Calculated properties

According to r2SCAN with a full core hole, a hydroxyl's O at interstitial H (charge +1) in amorphous In-Ga oxide (In:Ga = 1:1) (remark: such values missed their lab check; a learned potential made the glass; some sites include a lasting rearrangement of the glass) has a shift of the intensity-weighted mean energy of the oxygen K-edge absorption from the same atom's defect-free value, averaged across 32 sites of 1.02 eV, an O K-edge absorption centroid shift relative to the same atom without the defect, minimum over 32 sites of 0.61 eV, a first-moment (centroid) shift ΔE of the O K-edge absorption versus the same atom in the defect-free host, highest of 32 sites of 1.36 eV, a 1σ width of the distribution of O K-edge absorption centroid shifts over 32 sites of 0.20 eV, a per-atom defect-induced shift of the O K-edge centroid, averaged over the 5 O sites coordinated by 2 In of 0.91 eV and a first-moment (centroid) shift ΔE of the O K-edge absorption versus the same atom in the defect-free host, mean for the 9 sites coordinated to 2 In and 1 Ga of 1.00 eV.
At the harmonic transition-state theory on RPBE//rev-vdW-DF2 level, the reaction Mo(CH2CHCH2)(Cp)* → Mo(Cp)* + CH2CHCH2* on Mo(111) (remark: an adsorbate's ring lies on the surface, and has nearly left its metal; the barrier may be too low, as DFT didn't follow the whole path) shows a log10 of the forward rate constant in s⁻¹ at 200 °C of 8.5, a log10 of the forward rate constant in s⁻¹ at 300 °C of 9.2 and a log10 of the forward rate constant in s⁻¹ at 400 °C of 9.8.
According to r2SCAN ΔSCF on r2SCAN+rVV10 geometries, a surface Hf atom (bonded to 6 O, and to N of the adsorbate; 1.5 Å below the adsorbate-free surface's top heavy atom; one of 2 alike) beside intact adsorbed Mo(NtBu)2(NMe2)2 on hydroxylated monoclinic HfO2(-111), with 2.3 terminal OH and 2.3 bridging OH per nm² (coverage 0.57 per nm²) (remark: its lab check passed, but had no case like this; its calibration, in a metal, may not carry over; less sure for a transition metal in a compound) has a Hf 4f7/2 core ionization energy (relative to the vacuum level of the surface with no adsorbate, calibrated using one experimental peak) of 21.26 eV.
According to PBEsol + Kubo-Greenwood, randomly placed Nb atoms on Rh sites in Rh (Fm-3m) (2.9 per 100 lattice sites, atoms at rest, averaged over directions) has a ρ<sub>res</sub> of 7.4 μΩ-cm and a residual resistivity per unit defect concentration of 2.6 μΩ cm per % of sites.